With transition-state theory on optB88-vdW//r2SCAN+rVV10, we obtain for the reaction [C6H5N]H* + InCp → [C6H5N]In* + CpH (InCp = (cyclopentadienyl)indium) at a full inhibitor layer of aniline (bound by aniline → C6H6N* + ½ H2; 4.5 per nm²), less one molecule per cell, on clean TiN(100) surface (1.78 nm² slab cell, gas phase at 10 Pa) (remark: not checked against measurements; with estimated vibrations) a log10 of the reverse rate constant in s⁻¹ at 250 °C of 5.1, an Arrhenius desorption energy E_des of the gaseous product, T = 250 °C of 0.71 eV, a common logarithm of k_des in s⁻¹ for the volatile product at 250 °C of 9.8 and a log10 of the reactive sticking coefficient at 250 °C of -12.3. With transition-state theory on rev-vdW-DF2//r2SCAN+rVV10, we obtain for the reaction [C7H5O2]* + HfCl4 → Cl* + [C7H5O2]HfCl3* at a full inhibitor layer of benzoic acid (bound by PhCOOH → C7H5O2* + ½ H2; 5.4 per nm²) on clean copper (111) surface (1.48 nm² slab cell, gas phase at 10 Pa) (remark: not checked against measurements; a chelated product may be lower; an inhibitor lifts off the surface, over an unknown barrier; from a constrained structure, not a true saddle; includes a rearrangement of the surface; the top may be a constrained point on the way into the layer; with estimated vibrations) a log10 of the reverse rate constant in s⁻¹ at 250 °C of -5.2. With transition-state theory on rev-vdW-DF2//r2SCAN+rVV10, we obtain for the reaction MoCl5 → MoCl4* + Cl* on clean ruthenium (101̄0) surface (0.92 nm² slab cell, gas phase at 10 Pa) (remark: this method missed its lab check on sticking probabilities; r2SCAN+rVV10's magnetism here may be an artefact) a log10 of the reverse rate constant in s⁻¹ at 250 °C of 4.3. With transition-state theory on rev-vdW-DF2//r2SCAN+rVV10, we obtain for the reaction [C6H6N]* + Hf(OiPr)4 → OiPr* + [C6H6N]Hf(OiPr)3 (Hf(OiPr)4 = tetraisopropoxohafnium) at a full inhibitor layer of aniline (bound by aniline + OH* → C6H6N* + H2O; 4.2 per nm²) on non-crystalline HfO₂ with 6.7 surface OH groups per square nanometer (1.19 nm² slab cell, gas phase at 10 Pa) (remark: not checked against measurements; from a constrained structure, not a true saddle; one patch of a glass that a learned potential made; with estimated vibrations) a log10 of the reverse rate constant in s⁻¹ at 250 °C of 1.4 and a log10 of the reactive sticking coefficient at 250 °C of -18.9. Calculations on the reaction HfI4 → HfI4* (between the inhibitors) at a full inhibitor layer of (dimethylamino)trimethylsilane (bound by SiMe3(NMe2) → SiC5H14N* + ½ H2; 2.0 per nm²) on clean tungsten (110) surface (1.48 nm² slab cell, gas phase at 10 Pa) with transition-state theory on rev-vdW-DF2//r2SCAN+rVV10 (remark: not checked against measurements; from a constrained structure, not a true saddle; other bonds change too; the inhibitors move aside, over an unknown barrier; the top may be a constrained point on the way into the layer; with estimated vibrations) yield a log10 of the reverse rate constant in s⁻¹ at 250 °C of -8.5.